crystal & symmetry & system & theory & remark & result & experimental value \\
\hline
VWSe$_2$Te$_2$ & #187 & - & r2SCAN+rVV10 & - & V/N 23 Å³/atom & - \\
Ga$_3$GeSe$_2$ & #71 & - & HSE & - & bulk modulus K 63 GPa & - \\
Pb4CaTe5 & I4/mmm & - & r2SCAN+SOC & - & V/N 34 Å³/atom & - \\
Co2Si2Ge & P-3m1 & - & SevenNet-0 (machine-learned potential) & - & softest optical mode frequency at q = 0 (negative if unstable) 113.9 cm⁻¹ & - \\
ZnVO3 & Cmcm & - & r²SCAN & - & mass density 3.925 g/cc; mean nearest-neighbour (NN) spacing 1.817 angstrom; lattice parameter along the a axis 5.263 angstrom; unit-cell parameter b 10.14 angstrom; unit-cell edge length c 5.211 angstrom; average Zn-site bond length (5 nearest neighbors) 2.030 angstrom & - \\
LaCuIn & #194 & - & SCAN+rVV10 & doubtful: it relaxed to a cell whose proportions differ from the given one's by over 8% & density of states within about 0.2 eV of the Fermi energy 0.934 states/eV per atom & - \\
Ba1 K4 Se2 Sn1 Te2 & Pm, monoclinic & - & GGA-PBEsol & - & calculated E$_g$ 1.2 eV & - \\
half-Heusler YPdSb & #216 & -1.2% isotropic strain within the (001) plane & optB86b-vdW & - & V/N 23 Å³/atom & - \\
ordered Zn$_2$PbSe$_2$Te$_{0.5}$S$_{0.5}$ & #8 & same cell size and shape as Zn$_4$Hg$_2$Se$_4$TeS & WC & doubtful: the gap is so narrow that the bands may be crossed or inverted & calculated E$_g$ 0.1 eV & - \\
zinc-blende aluminum arsenide & #216 & +4.5% shear, axes [001] and [110] & PBEsol+SOC & - & calculated direct gap E$_g$,dir 1.595 eV & unstrained AlAs (zincblende, F-43m): smallest direct gap = 3.0 eV \\
HfZrCu & #129 & - & vdW-DF2 & - & density of states within about 0.2 eV of the Fermi energy 0.678 states/eV per atom & - \\
hexagonal Al$_4$SiC$_4$ & - & +1.5% strain applied along the [11$\bar{2}$0] axis & GGA-PBEsol & without LO-TO splitting & highest Γ-point phonon frequency 889 cm⁻¹ & - \\
HfTiPd & #129 & - & vdW-DF-cx & doubtful: it includes the strain energy of another functional's geometry & formation energy per atom -0.5 eV per atom & - \\
CSi9 & I-4 & - & DD-r2SCANH & - & calculated direct gap E$_g$,dir 1.632 eV & - \\
Ca$_2$Au$_2$Ga & #12 & - & GGA-PBEsol & - & V/N 22 Å³/atom & - \\
YPdRhGe$_2$ & #119 & - & r²SCAN & - & ρλ along the c-axis 13.67 10⁻¹⁶ Ω m² & - \\
Zr$_2$Al & #189 & - & LDA & - & V/N 20 Å³/atom & - \\
ordered Sr$_{0.5}$Ca$_{0.5}$PtGa$_2$ & #38 & - & PET-OMat-S (machine-learned potential) & - & formation energy per atom -0.7 eV per atom & - \\
CuIn$_2$PSe$_2$ & #119 & - & vdW-DF3-opt1 & - & formation energy per atom -0.3 eV per atom & - \\
MgGaAlSeS$_2$Te & #1 & - & rVV10 & - & calculated E$_g$ 1.7 eV & - \\
L11 PtCu & #166 & - & vdW-DF-cx & - & basal-plane ρλ 6.712 10⁻¹⁶ Ω m²; ρλ along the c-axis 14.90 10⁻¹⁶ Ω m² & - \\
FePdCu2 & P4mm & -1% uniaxial strain along [100] & r²SCAN & - & density of states within about 0.2 eV of the Fermi energy 0.504 states/eV per atom; ⟨v$_F$⟩ 5.022 10⁵ m/s; degree of spin polarisation around E$_F$ -40.53 %; largest atomic spin magnetic moment 3.180 μB; E(ε) − E(0) 0.567 meV atom⁻¹; σ (uniaxial, tension positive) -1.459 GPa & - \\
IrNi$_4$ & #87 & - & N12 & - & density of states within about 0.2 eV of the Fermi energy 1.757 states/eV per atom; degree of spin polarisation around E$_F$ 0.60 %; largest atomic spin magnetic moment 0.262 μB & - \\
SrLaPd$_2$ & #123 & - & GGA-PBEsol & - & elastic stiffness coefficient c$_{33}$ 95.05 GPa; elastic stiffness coefficient c$_{44}$ 15.97 GPa; direction-averaged Drude plasma frequency 4.274 eV; intraband plasma energy for polarisation parallel to the basal plane 4.351 eV; intraband plasma frequency ω$_p$ (E ∥ c) 4.115 eV; directionally averaged resistivity–mean free path product 17.10 10⁻¹⁶ Ω m² & - \\